DFT results

Compound	System	Functional	Remark	Relative energy with respect to the ferroelectric Pca2_1 phase [meV per formula unit]
tetragonal (P42/nmc) Hf0.5Zr0.5O2 with La on 12.5% of the cation sites and F on 6.25% of the anion sites	stress-free, one quasi-random Hf14Zr14La4O60F4 cell	r2SCAN+rVV10	this method missed its lab check; the tetragonal cell is distorted, and is tetragonal only on average	13.1